r2SCAN+rVV10 run on bare Cu(111) slab, surface Cu atom (bonded to H and 9 Cu, and to Al of the adsorbate; 0.1 Å above the adsorbate-free surface's top heavy atom; one of 2 alike) beside intact adsorbed AlH3(NMe3), adsorbate coverage of 1.14 per nm² (remark: at best metastable, as a reacted form is lower) finished: interatomic distance between bonded Cu and H atoms = 1.60 Å, shortest Cu–Cu bond = 2.50 Å, longest Cu–Cu bond = 2.61 Å, surface–adsorbate Cu–Al bond length = 2.46 Å